[DFT (LDA)] MgY3Sc3Se8 [R-3m], neutral Sc interstitial (Sc_i), 30 atoms/cell: electronic DOS in a window of about ±0.4 eV centered on the Fermi energy = 0.478 states/eV per atom
[hybrid DFT (HSE06)] Ni2Cu3 [C2/m]: total magnetic moment per atom = 0.3 μ_B/atom
[DD-r2SCANH] Ag3NbS2Se2 [Cmm2], Mo substituting for Nb, 1 in 4: total magnetization of the cell = 1 μ_B, highest spin magnetic moment among all atomic sites = 0.843 μ_B
[DFT (r2SCAN)] Nb3B2 [P4/mbm]: a-axis length = 6.207 Å, lattice constant c = 3.294 Å; vs observed: a = 6.185, c = 3.28 Å (tetragonal)